DFT results

## amorphous SiO2 with 4.1 Si-CH3 per nm², band of the antisymmetric Si-C stretch of CH3 bonded to Si (mixed with the rock of CH3 bonded to Si; motion of the slab's own bonds; one mode per cell), 1.5 nm² surface cell
rev-vdW-DF2 results
remark: one small patch, and a learned potential made the glass
average length of the bonds undergoing the stretching vibration: 1.856 Å

## a-InGaZnO4 terminated by OH at an areal density of 6.9 nm⁻², band of the Hf-O stretch of O bonded to Hf and In (mixed with the In-O stretch of O bonded to Hf and In; one mode per cell) at the reacting site after the step O-H* + O-HfCl3* → (O)2HfCl2* + HCl (earlier: HfCl4 binds at O-H and loses Cl as HCl), 1.2 nm² surface cell
rev-vdW-DF2 results
remark: one small patch, and a learned potential made the glass; the product may have lower forms
average length of the bonds undergoing the stretching vibration: 1.879 Å

## clean Ir(111), band of the Ir-F stretch of F bonded to Ir (one mode per cell) at the reacting site after the step MoF6 → MoF5* + F*, 1.0 nm² surface cell
r²SCAN+rVV10 results
remark: the product may have lower forms
average length of the bonds undergoing the stretching vibration: 1.948 Å
Cartesian harmonic force constant k coupling the two atoms along their bond: 17.7 eV/Å²

## a-HfO2 terminated by OH at an areal density of 6.7 nm⁻², band of the O-H stretch of OH bonded to Hf (one mode per cell) at the reacting site before the step O-H* + MoO2Cl2 → O-MoO2Cl* + HCl, 1.2 nm² surface cell
r²SCAN+rVV10 results
remark: one small patch, and a learned potential made the glass
average length of the bonds undergoing the stretching vibration: 0.959 Å
Cartesian harmonic force constant k coupling the two atoms along their bond: 50.8 eV/Å²

## NH2/H-terminated Si(100)-(2×1) (one of each per dimer, all NH2 on the same side of the dimer row), band of the Hf-Cl stretch of Cl bonded to Hf (the lower in wavenumber of 2 such; one mode per cell) at the reacting site after the step N-H* + HfCl4 → N-HfCl3* + HCl, 1.2 nm² surface cell
rev-vdW-DF2 results
remark: the product may have lower forms
average length of the bonds undergoing the stretching vibration: 2.417 Å

## clean Mo(110), band of the symmetric Ru-C stretch of CH bonded to two C and Ru (mixed with the symmetric Mo-Ru stretch of Ru bonded to five C and four Mo; one mode per cell) at the reacting site after the step RuCp2 → Ru(C5H5)* + C5H5*, 1.1 nm² surface cell
PBEsol results
remark: the product may have lower forms
average length of the bonds undergoing the stretching vibration: 2.283 Å

## (2×2)-O/Ru(0001), 0.25 ML in hcp hollow sites, band of the Ru-C stretch of CH3 bonded to Ru (one mode per cell) at the reacting site after the step InMe3 → InMe2* + Me*, 1.0 nm² surface cell
r²SCAN+rVV10 results
remark: the product may have lower forms
average length of the bonds undergoing the stretching vibration: 2.160 Å
Cartesian harmonic force constant k coupling the two atoms along their bond: 6.5 eV/Å²

## hydroxylated α-Al2O3(0001) (15.3 bridging OH/nm²), band of the Al-O stretch of OH bonded to two Al (3 modes per cell) at the reacting site after the step O-SiMe3* + Al2Me6 → O-Al2Me5* + SiMe4 (earlier: SiMe3(NMe2) binds at O-H and loses NMe2 as HNMe2), 1.4 nm² surface cell
rev-vdW-DF2 results
remark: the product may have lower forms
average length of the bonds undergoing the stretching vibration: 1.827 Å

## β-phase Si3N4 (0001) surface with areal densities of 6.0 NH2/nm² and 6.0 NH/nm², band of the N-H stretch of hydrogen-bonded NH2 bonded to Si (one mode per cell) at the reacting site before the step N-HfCl(NH2)2* + NH3 → N-Hf(NH2)3* + HCl (earlier: HfCl4 binds at N-H and loses Cl as HCl, then NH3 replaces the grafted group's Cl with NH2, releasing HCl (twice)), 1.5 nm² surface cell
r²SCAN+rVV10 results
average length of the bonds undergoing the stretching vibration: 1.025 Å
Cartesian harmonic force constant k coupling the two atoms along their bond: 36.8 eV/Å²
length of the H···N hydrogen bond: 2.13 Å